Computed values

LuScCu2O2Se2 in P4mm, 20 GPa by TASK => calculated minimum direct energy gap 2.904 eV
Sc3PtMn2 in P4/mmm by HSE06 => polycrystalline transverse sound velocity 2.752 km s⁻¹, Debye characteristic temperature from elastic data 338.4 K
In4GaP4Sb in Imm2 by r2SCAN => cell volume per atom 26.2 Å³ per atom
TiBi in P63/mmc, started as P63/mmc by HSE06 => D(E) averaged from about 0.2 eV below to about 0.2 eV above EF 0.624 states/eV per atom
Hf4SnS3Se7 in P3m1 by PET-MAD-S 1.6+D3(BJ) (machine-learned potential) => E_form -1.41 eV per atom
Rb2Cu2STe in Amm2, -1.5% uniaxial strain along [010] by HSE06 => cell volume per atom 35.1 Å³ per atom
PbHg3TeSe3 in Cm by rMS-RPBEl (remark: doubtful: it includes the strain energy of another functional's geometry) => E_form -0.17 eV per atom
InAl4PSb4 in R3m, constrained to the GaAl4PSb4 lattice by HSE06 => calculated minimum direct energy gap 0.370 eV
KYSiSe2S2 in P2_1 by HSE06 => cell volume per atom 26.8 Å³ per atom
Ba2AgAu4Sb3 in P-4m2 by optB88-vdW => calculated band gap 0.00 eV
In5N4P in R3m by PET-MAD-S 1.6 (machine-learned potential) => softest optical mode frequency at q = 0 (negative if unstable) 40.15 cm⁻¹
WAlO4 in C2/m by LDA => E_form -2.89 eV per atom